Simulation summary

* Sr₄ThO₄N (space group #139): r²SCAN+rVV10 net magnetic moment 0.0 μB/atom